N interstitial at the 1/2⟨111⟩ screw dislocation in Fe (space group Im-3m) (slip vector 1/2⟨111⟩, line sense along ⟨111⟩, one defect per 7.4 Å of dislocation length) was studied in RPBE (remark: functionals differ widely in iron), where its Hirshfeld μ(N), bulk site equals 0.04 μB.